Computed values

At the r²SCAN level, the C-Y pair (C_{O}–Y_{Hf}) in monoclinic hafnia shows a binding energy (positive if bound) for C_{O}⁺⁴ + Y_{Hf}⁻¹ ⇌ (C_{O}–Y_{Hf})⁺³ of 1.10 eV, a binding energy (positive if bound) for C_{O}⁺³ + Y_{Hf}⁻¹ ⇌ (C_{O}–Y_{Hf})⁺² of 1.05 eV, a binding energy (positive if bound) for C_{O}⁺¹ + Y_{Hf}⁻¹ ⇌ (C_{O}–Y_{Hf})⁰ of 0.57 eV, a binding energy (positive if bound) for C_{O}⁻¹ + Y_{Hf}⁻¹ ⇌ (C_{O}–Y_{Hf})⁻² of -0.23 eV and a binding energy (positive if bound) for C_{O}⁻² + Y_{Hf}⁻¹ ⇌ (C_{O}–Y_{Hf})⁻³ of -0.89 eV. According to PBE0, Cl on O's site next to interstitial H in β-Ga2O3 (space group C2/m) has a binding energy (positive if bound) for Cl_{O}⁺¹ + H_{i}⁺¹ ⇌ (Cl_{O}–H_{i})⁺² of -0.35 eV. At the HSE level, the S-Si pair (S_{N}–Si_{B}) in c-boron nitride shows a binding energy (positive if bound) for p-type limit, EF = Ev of -2.12 eV, a binding energy (positive if bound) for EF = Ev + Eg/2 of -2.12 eV, a binding energy (positive if bound) for n-type limit, EF = Ec of 0.44 eV and a binding energy (positive if bound) for neutral defects of 0.53 eV. At the HSE level, the Li-S pair (Li_{Al}–S_{N}) in aluminum nitride (AlN) shows a binding energy (positive if bound) for Li_{Al}⁺¹ + S_{N}⁺¹ ⇌ (Li_{Al}–S_{N})⁺² of 1.14 eV, a binding energy (positive if bound) for Li_{Al}⁰ + S_{N}⁺¹ ⇌ (Li_{Al}–S_{N})⁺¹ of 1.20 eV, a binding energy (positive if bound) for Li_{Al}⁻¹ + S_{N}⁺¹ ⇌ (Li_{Al}–S_{N})⁰ of 1.47 eV and a binding energy (positive if bound) for Li_{Al}⁻² + S_{N}⁺¹ ⇌ (Li_{Al}–S_{N})⁻¹ of 1.97 eV. At the HSE level, the P-vacancy pair (P_{Si}–V_{O}) in zircon-type hafnium silicate (remark: some electrons of P_Si(-5) may be the host's own; P_Si(-5) may not be converged; some electrons of v_O(-3) may be the host's own) shows a binding energy (positive if bound) for n-type limit, EF = Ec of -0.80 eV. At the PBE0 level, the Ge-N pair (Ge_{Al}–N_{O}) in alpha-aluminum oxide (remark: Ge_Al–N_O(+4) may not be converged) shows a binding energy (positive if bound) for Ge_{Al}⁺¹ + N_{O}⁺³ ⇌ (Ge_{Al}–N_{O})⁺⁴ of -1.11 eV. According to HSE, the P-P pair (P_{Ge}–P_{Si}) in zinc-blende Si0.5Ge0.5 (an ordered alloy) (remark: P_Ge–P_Si can rearrange into a lower defect; P_Si(+1) can rearrange into a lower defect) has a binding energy (positive if bound) for P_{Ge}⁺¹ + P_{Si}⁺¹ + e⁻ ⇌ (P_{Ge}–P_{Si})⁺¹ of -0.01 eV and a binding energy (positive if bound) for P_{Ge}⁺¹ + P_{Si}⁺¹ + 2 e⁻ ⇌ (P_{Ge}–P_{Si})⁰ of 0.56 eV. At the PBE0 level, the Mg-H pair (Mg_{Si}–H_{i}) in α-quartz silica (space group P3_221, No. 154) (remark: the host may rearrange around Mg_Si–H_i(+1); the host may rearrange around Mg_Si(0)) shows a binding energy (positive if bound) for Mg_{Si}⁰ + H_{i}⁺¹ ⇌ (Mg_{Si}–H_{i})⁺¹ of 1.84 eV. According to HSE, the vacancy-vacancy pair (V_{Hf}–V_{O}) in ordered Hf0.5Zr0.5O2 (space group Pc, No. 7) (an ordered alloy) (remark: v_Hf–v_O(-6) may not be converged; v_Hf can rearrange into a lower defect) has a binding energy (positive if bound) for V_{Hf}⁻⁴ + V_{O}⁻² ⇌ (V_{Hf}–V_{O})⁻⁶ of -0.42 eV. According to HSE, the F-P pair (F_{O}–P_{Si}) in zircon-type ZrSiO4 (remark: the host may rearrange around F_O(-1)) has a binding energy (positive if bound) for F_{O}⁻¹ + P_{Si}⁺¹ ⇌ (F_{O}–P_{Si})⁰ of 1.96 eV. According to HSE, C on As's site next to Ga on As's site in zinc-blende GaAs (space group F-43m) has a binding energy (positive if bound) for C_{As}⁻¹ + Ga_{As}⁺¹ + h⁺ ⇌ (C_{As}–Ga_{As})⁺¹ of 0.54 eV, a binding energy (positive if bound) for C_{As}⁻¹ + Ga_{As}⁺¹ ⇌ (C_{As}–Ga_{As})⁰ of 0.39 eV, a binding energy (positive if bound) for C_{As}⁻¹ + Ga_{As}⁰ ⇌ (C_{As}–Ga_{As})⁻¹ of 0.26 eV, a binding energy (positive if bound) for C_{As}⁻¹ + Ga_{As}⁻¹ ⇌ (C_{As}–Ga_{As})⁻² of -0.10 eV and a binding energy (positive if bound) for C_{As}⁻¹ + Ga_{As}⁻² ⇌ (C_{As}–Ga_{As})⁻³ of -0.47 eV. According to r²SCAN, N on O's site next to interstitial H in cubic Y2O3 (space group Ia-3) (remark: the host may rearrange around N_O–H_i(+5); N_O–H_i(+5) may not be converged) has a binding energy (positive if bound) for N_{O}⁺⁴ + H_{i}⁺¹ ⇌ (N_{O}–H_{i})⁺⁵ of -1.10 eV. At the HSE level, the Sr-Ta pair (Sr_{Zr}–Ta_{Zr}) in baddeleyite (zirconium dioxide) shows a binding energy (positive if bound) for Sr_{Zr}⁻² + Ta_{Zr}⁺¹ ⇌ (Sr_{Zr}–Ta_{Zr})⁻¹ of 0.52 eV and a binding energy (positive if bound) for Sr_{Zr}⁻² + Ta_{Zr}⁰ ⇌ (Sr_{Zr}–Ta_{Zr})⁻² of 0.17 eV. At the HSE level, the Sn-vacancy pair (Sn_{Ga}–V_{O}) in IGZO (InGaZnO4) (space group P2/m, No. 10) (an ordered alloy) shows a binding energy (positive if bound) for Sn_{Ga}⁺¹ + V_{O}⁺² ⇌ (Sn_{Ga}–V_{O})⁺³ of -1.62 eV and a binding energy (positive if bound) for Sn_{Ga}⁺¹ + V_{O}⁰ ⇌ (Sn_{Ga}–V_{O})⁺¹ of 1.22 eV. At the HSE level, the Cl-N pair (Cl_{C}–N_{C}) in 4H-silicon carbide (remark: Cl_C–N_C(+4) may not be converged) shows a binding energy (positive if bound) for p-type limit, EF = Ev of -1.25 eV. According to r²SCAN, a vacancy of Ge next to interstitial H in rutile GeO2 (space group P42/mnm) (remark: the host may rearrange around v_Ge–H_i(+1); v_Ge–H_i can rearrange into a lower defect; v_Ge(0) can rearrange into a lower defect; the host may rearrange around v_Ge(0); v_Ge can rearrange into a lower defect) has a binding energy (positive if bound) for V_{Ge}⁰ + H_{i}⁺¹ ⇌ (V_{Ge}–H_{i})⁺¹ of 1.68 eV.